Computed values

## L12 Fe3Ga (Pm-3m), spins up-up-down
HSE06 results
remark: doubtful
energy referenced to the calculation started from parallel spins: 378.3 meV per Fe atom

## lithium iron(III) oxide (I41/amd, no. 141), spiral order, spins rotating in 90° steps
PBEsol results
remark: doubtful
energy referenced to the calculation started from parallel spins: 31.81 meV per Fe atom

## FeRhPd2 (P4/mmm, no. 123), moments aligned ↑↑↓
SCAN+rVV10 results
remark: doubtful
energy referenced to the calculation started from parallel spins: 153.1 meV per Fe atom

## BaSrFe2O6 (P4/mmm, no. 123), spiral order, spins rotating in 120° steps
PBEsol results
remark: doubtful
energy referenced to the calculation started from parallel spins: 30.61 meV per Fe atom

## Fe2RuNi2Cu (C2, no. 5), moments aligned ↑↑↓
vdW-DF2 results
remark: doubtful
energy referenced to the calculation started from parallel spins: 53.04 meV per Fe atom

## BaFeSeO6 (C2, no. 5), spiral order, spins rotating in 90° steps
LDA+U results
remark: doubtful
energy referenced to the calculation started from parallel spins: 51.32 meV per Fe atom

## NaFeH3 (P63/mmc, no. 194), up-up-down-down magnetic structure
LDA results
remark: doubtful
energy referenced to the calculation started from parallel spins: 5.944 meV per Fe atom

## hcp Fe (P63/mmc), spins 120° spiral
PBEsol results
energy referenced to the calculation started from parallel spins: -0.024 meV per Fe atom

## FeIr2 (P-3m1, no. 164), moments aligned ↑↑↓
BEEF-vdW results
remark: doubtful
energy referenced to the calculation started from parallel spins: 30.25 meV per Fe atom

## FeIr6Al (P4/mmm, no. 123), moments aligned ↑↑↓
r2SCAN results
remark: doubtful
energy referenced to the calculation started from parallel spins: 18.43 meV per Fe atom

## Ru2FeAl (Fm-3m, no. 225), up-up-down-down magnetic structure
LDA results
remark: doubtful
energy referenced to the calculation started from parallel spins: 75.86 meV per Fe atom

## TaFe (Pm-3m), spins up-up-down-down
r2SCAN results
remark: doubtful
energy referenced to the calculation started from parallel spins: 78.20 meV per Fe atom

## TiFeIrZn (F-43m, no. 216), up-up-down-down magnetic structure
HSE06 results
remark: doubtful
energy referenced to the calculation started from parallel spins: -257.5 meV per Fe atom

## Cu2FeSiS4 (Pmn21), spins 90° spiral
PBEsol results
remark: doubtful
energy referenced to the calculation started from parallel spins: -36.32 meV per Fe atom

## Fe3SnGe (R-3m, no. 166), 120° spin structure
r2SCAN results
remark: doubtful
energy referenced to the calculation started from parallel spins: 316.7 meV per Fe atom

## Ta2VFe3 (R-3m, no. 166), 120° spin structure
LDA results
remark: doubtful: it includes the strain energy of another functional's geometry
energy referenced to the calculation started from parallel spins: -10.41 meV per Fe atom

## KFeO3 (Pm-3m), spins up-up-down
HSE06 results
remark: doubtful
energy referenced to the calculation started from parallel spins: 396.5 meV per Fe atom

## VFeAs2 (Pmc21, no. 26), AFM ↑↓↑↓
r2SCAN results
remark: doubtful
energy referenced to the calculation started from parallel spins: 22.85 meV per Fe atom

## FeNiAs (P-62m, no. 189), moments aligned ↑↑↓
r2SCAN results
remark: doubtful
energy referenced to the calculation started from parallel spins: -30.44 meV per Fe atom

## SrMoFeP2 (I-4m2, no. 119), moments aligned ↑↑↓
HISS results
remark: doubtful
energy referenced to the calculation started from parallel spins: 15.05 meV per Fe atom

## Na2FeBr4 (Cmmm, no. 65), spiral order, spins rotating in 120° steps
BLYP results
remark: doubtful
energy referenced to the calculation started from parallel spins: 28.64 meV per Fe atom

## D019 Fe3Ge (P63/mmc), spins up-down-up-down
r2SCAN results
remark: doubtful
energy referenced to the calculation started from parallel spins: 220.5 meV per Fe atom